| crystal | symmetry | system | functional | remark | nearest-neighbour Sr–N distance, charge state +4 [Å] | off-center distance of the Sr dopant, charge state +4 [Å] | nearest-neighbour Sr–N distance, charge state +2 [Å] | off-center distance of the Sr dopant, charge state +2 [Å] | nearest-neighbour Sr–N distance, charge state 0 [Å] | off-center distance of the Sr dopant, charge state 0 [Å] |
|---|---|---|---|---|---|---|---|---|---|---|
| Si2CN4 | Aea2 | Sr on Si's site | HSE | this charge state isn't settled | 2.52 | 3.10 | 2.43 | 2.48 | 2.40 | 1.47 |